First-principles data

Q: What does HSE06 hybrid DFT give for the (010) surface of Mg2SiO4 (Fddd) (4.7 Å film)?
A: The mean distance to the nearest neighbour is 1.726 Å, the distance between the film's outermost nuclei is 4.136 Å and the shortest distance between two atoms is 1.592 Å.

Task: estimate the HSE06 hybrid DFT result for Cu₂MgS₃SeSi (Cm).
Answer: theoretical band gap 2.72 eV

Q: What does r²SCAN+D3(BJ)-ATM give for a neutral copper vacancy (V_Cu) (site 3 of 4) in Cu₈In₃Sn (P3m1) (36-atom supercell)?
A: The density of states within about 0.4 eV of the Fermi level is 0.258 states/eV per atom.

Task: estimate the mBEEF result for FeSTe (P2/m).
Answer: density of states within about 0.4 eV of the Fermi level 0.553 states/eV per atom

Q: What does r2SCAN meta-GGA give for the AlFeMnV (110) surface (F4̄3m) (t_film = 6.0 Å) (remark: doubtful: the cells may be in different spin or electronic states, so their differences needn't come from the stated change)?
A: The surface energy is 1.95 J/m².

Task: estimate the HSE06 hybrid DFT result for a neutral iridium vacancy (V_Ir) in Al₄CoIrNi₂ (R3̄m) (32-atom supercell).
Answer: density of states within about 0.4 eV of the Fermi level 0.196 states/eV per atom, spin polarisation near the Fermi level 21.60 %, net spin moment of the cell 7.628 μB and largest spin moment on one atom 1.593 μB

Q: What does GAM give for the (110) surface of CsK4H5 (C2/m) (11.5 Å film)?
A: The electron affinity is 1.19 eV.

Task: estimate the optB88-vdW result for a neutral Ag vacancy in Pd2AgSn (P4/mmm) (32-atom cell, from the pure elements) (remark: doubtful: it includes the strain energy of another functional's geometry).
Answer: formation energy -0.13 eV

Q: What does r2SCAN meta-GGA give for Mo₂TaTi₂W (P4/mmm)?
A: The elastic Debye temperature is 229.1 K.

Task: estimate the HSE06 hybrid DFT result for zinc on the mercury site (Zn_Hg) (next to 4 Se) in CdHg₄SSe₄ (F222) (substitution level 1/12).
Answer: theoretical widest gap near the Fermi level 0.353 eV and theoretical gap between filled and empty levels 0.353 eV

Q: What does HSEsol give for Ga₄Ge₃Sr₂Zn (P4̄m2)?
A: The density of states within about 0.4 eV of the Fermi level is 0.244 states/eV per atom.

Task: estimate the DFT (PBEsol) result for the arsenopyrite-type AsFeTe (010) surface (t_film = 12.1 Å).
Answer: electron affinity 4.90 eV

Q: What does PBEsol+U+SOC give for PuOCl (plutonium oxychloride) (P4/nmm)?
A: The largest spin moment on one atom is 4.794 μB and the largest orbital moment on one atom, in size is 1.777 μB.

Q: What does OFR2 give for Au₃NiPd₂Sn₆ (C2/m)?
A: The density of states within about 0.4 eV of the Fermi level is 0.402 states/eV per atom.

Task: estimate the r2SCAN meta-GGA result for GeHfNb₂Si₂Zr₃ (Amm2).
Answer: mean distance from Nb to its 11 nearest neighbours 3.020 Å

Q: What does HSE06 hybrid DFT give for Y2Nb16C9 (C2/m) (close pair) (remark: doubtful: it includes the strain energy of another functional's geometry)?
A: The interaction energy of the pair (negative for attraction) is -0.217 eV.

Task: estimate the DFT (PBEsol) result for a neutral platinum vacancy (V_Pt) (site 1 of 3) in Pd₃Pt₅ (R3̄m) (supercell of 32 atoms, under palladium-rich conditions).
Answer: formation energy 1.36 eV

Task: estimate the r²SCAN+rVV10 result for a neutral iron vacancy (V_Fe) (site 2 of 2) in Fe₂LaSi (R3m) (32-atom supercell).
Answer: density of states within about 0.4 eV of the Fermi level 0.719 states/eV per atom, spin polarisation near the Fermi level -27.30 % and largest spin moment on one atom 2.617 μB

Task: estimate the HSE06 hybrid DFT result for the (010) surface of In5P2Sb3 (Immm) (8.7 Å film) (remark: doubtful: it includes the strain energy of another functional's geometry).
Answer: surface energy 0.36 J/m²

Task: estimate the DFT-LDA result for Bi substituting for Nb (site 3 of 3) in BaNb7O9 (P4/mmm) (1 in 14) (remark: doubtful: it includes the strain energy of another functional's geometry).
Answer: substitution energy 5.10 eV

Q: What does r2SCAN meta-GGA give for a neutral oxygen vacancy (V_O) (site 3 of 3) in BaO₃Sn₂ (Pca2₁) (24-atom cell, μ_i = μ_i(pure element))?
A: The formation energy is 4.32 eV.

Q: What does HSE06 hybrid DFT give for Al₇AsP₆ (R3m)?
A: The theoretical widest gap near the Fermi level is 1.974 eV and the theoretical gap between filled and empty levels is 1.974 eV.

Q: What does r²SCAN+rVV10 give for the BaNOY (100) surface (Pca2₁) (t_film = 10.7 Å)?
A: The electron affinity is 1.38 eV.

Task: estimate the DFT (PBEsol) result for silicon on the aluminum site (Si_Al) (site 2 of 3) in Al₄La₂Pd₃Pt (P4̄m2) (substitution level 1/16).
Answer: density of states within about 0.4 eV of the Fermi level 0.707 states/eV per atom